{"compound": "rhombohedral In₃Se₄", "space_group": "R3̄m", "method": "rVV10", "incompressibility [GPa]": 40}
{"compound": "cubic CrMn₃", "space_group": "Pm3̄m", "method": "DFT (r2SCAN)", "incompressibility [GPa]": 298}
{"compound": "tetragonal ZrOS", "method": "PET-OMat-S (machine-learned potential)", "incompressibility [GPa]": 161}
{"compound": "rhombohedral In₃IrO₆", "space_group": "R3̄", "method": "MACE-MPA-0 (machine-learned potential)", "incompressibility [GPa]": 136}
{"compound": "beta-Al₂TiO₅", "method": "hybrid DFT (HSE06)", "incompressibility [GPa]": 204}
{"compound": "tetragonal Ta₂NbMo₅", "space_group": "I4/mmm", "method": "DFT (r2SCAN)", "incompressibility [GPa]": 245}
{"compound": "tetragonal MnNi₄Ge₆", "space_group": "I4̄2m", "method": "DFT (PBEsol)", "incompressibility [GPa]": 125}
{"compound": "tetragonal WCo₂Zn", "space_group": "P4/mmm", "method": "DFT (r2SCAN)", "incompressibility [GPa]": 232}
{"compound": "monoclinic ordered Ba₁.₅Sr₁.₅PbSi₀.₅Ge₁.₅", "space_group": "C2", "method": "SevenNet-0 (machine-learned potential)", "incompressibility [GPa]": 29}
{"compound": "rhombohedral Pt₃Se₂", "space_group": "R32", "method": "DFT (PBEsol)", "incompressibility [GPa]": 139}
{"compound": "tetragonal CrPd₂Rh", "space_group": "P4/mmm", "method": "PET-OMat-S (machine-learned potential)", "incompressibility [GPa]": 160}
{"compound": "tetragonal FePt₃Pd₁₂", "space_group": "P4/mmm", "method": "EAM (force field)", "incompressibility [GPa]": 220}
{"compound": "MoW6Al", "space_group": "R-3m", "method": "PET-OMat-S (machine-learned potential)", "incompressibility [GPa]": 262}
{"compound": "Ruddlesden-Popper Ba₂ZrO₄", "space_group": "I4/mmm", "method": "hybrid DFT (HSE06)", "incompressibility [GPa]": 117}
{"compound": "2H-InAgO₂", "space_group": "P6₃/mmc", "method": "DFT (r2SCAN)", "incompressibility [GPa]": 127}
{"compound": "trigonal Ta₂HfSiC₄", "space_group": "P3m1", "system": "at the lattice parameters of Ta₂TiSiC₄", "method": "PET-OMat-S (machine-learned potential)", "incompressibility [GPa]": 220}